First-principles data

- Ca2ScTaO6 (P4/mmm): SevenNet-0+D3(BJ) (machine-learned potential) formation energy -3.18 eV atom⁻¹
- dicopper tin trisulfide (Immm, #71): PBEsol formation energy -0.25 eV atom⁻¹ [experiment: Cu2SnS3 (phase not stated): formation enthalpy = -263.79 kJ/mol (298 K, from measured reaction enthalpy plus reference data)]
- HfH2Te2 (C2/m, #12): HSE06+D3(BJ) (remark: doubtful: it includes the strain energy of another functional's geometry) formation energy -0.51 eV atom⁻¹
- In3GaAs2Sb2 (Pmm2, #25): SCAN (remark: doubtful: it includes the strain energy of another functional's geometry) formation energy -0.21 eV atom⁻¹